Simulation summary

Within constrained RPA (on r²SCAN's bands without spin), K2NiF4-type Sr2VO4 (bands: r2scan) is found to have an on-site Coulomb repulsion U in the frontier d bands from constrained RPA of 3.7 eV, a cRPA Hund's coupling J for the frontier d bands of 0.42 eV, a frontier d-band interaction-to-bandwidth ratio U/W (cRPA) of 1.50 and a ratio of the intersite electron-transfer energy cost to the hopping-induced orbital broadening of 1.40.